Simulation summary

orthorhombic Ta3W4B2(170) surface [Cmmm]; r2SCAN meta-GGA; surface energy γ 3.53 J/m^2
SrSc2S4 [Pnma]; HSE06 hybrid DFT; computed VBM–CBM gap 2.29 eV